According to PBEsol, the (10-10) surface of 4H-Ge in P63/mmc (10.4 Å film, hydrogen-capped) has a surface energy referenced to the bulk and molecular H$_2$ of 0.315 J/m^2.

According to MACE-MPA-0 (machine-learned potential), the (001) surface of diamond cubic Si in Fd-3m (9.5 Å film, hydrogen-capped) has a surface energy referenced to the bulk and molecular H$_2$ of 0.529 J/m^2.

According to WC, the (10-10) surface of 2H-SiC in P63mc (16.0 Å film, hydrogen-capped) (remark: doubtful: it includes the strain energy of another functional's geometry) has a surface energy referenced to the bulk and molecular H$_2$ of 0.025 J/m^2.

At the PET-OMAD-S (machine-learned potential) level, the (001) SiGe surface in Pmma (slab thickness 5.6 Å, H-passivated) shows a surface energy referenced to the bulk and molecular H$_2$ of 0.579 J/m^2.

At the PBE level, the (010) surface of SnSi2Ge3 in Imm2 (18.4 Å film, hydrogen-capped) shows a surface energy referenced to the bulk and molecular H$_2$ of 0.242 J/m^2.

At the PBE level, the (110) zinc-blende SnGe surface (slab thickness 8.6 Å, H-passivated) shows a surface energy referenced to the bulk and molecular H$_2$ of 0.430 J/m^2.

According to vdW-DF, the (10-10) surface of lonsdaleite (C) in P63/mmc (4.4 Å film, hydrogen-capped) (remark: doubtful: it includes the strain energy of another functional's geometry) has a surface energy referenced to the bulk and molecular H$_2$ of -0.422 J/m^2.